Computed values

GGA-PBEsol predicts that monoclinic CuCr2S4 in #10 has an enthalpy of formation of -0.56 eV/atom. r2SCAN+D3(BJ) gives trigonal TaW2S4Se2 in #156 (remark: doubtful: it includes the strain energy of another functional's geometry) an enthalpy of formation of -0.92 eV/atom. GGA-PBEsol predicts that monoclinic Sc6Zn6SnPb2 in #12 has a volume per atom of 19.0 A^3/atom. GGA-PBEsol predicts that rhombohedral Sc2AsTe in #166 ([11-20] axis strained uniaxially by +2%) has a D(E) averaged from about 0.2 eV below to about 0.2 eV above E_F of 0.469 states/eV per atom, an average electron speed at the Fermi level of 4.673 10⁵ m/s, a total energy per atom referenced to zero strain of 2.918 meV atom⁻¹ and an applied uniaxial stress (σ > 0 for tension) of 2.086 GPa. TASK predicts that monoclinic MgCd2Te3 in #5 (applied [100]–[010] shear of +3%) has an effective mass of electrons of 0.14 mₑ. SevenNet-l3i5 (machine-learned potential) gives monoclinic Sr2RhZn in #11 (remark: without LO-TO splitting) a maximum zone-center phonon frequency (no LO-TO splitting) of 197 1/cm. r2SCAN+D3(BJ) gives CBrN in P4/nmm a direction-averaged hole mass m_h (harmonic mean) of 2.110 mₑ. OFR2 predicts that TaMo in Fd-3m has a volume per atom of 16.5 A^3/atom.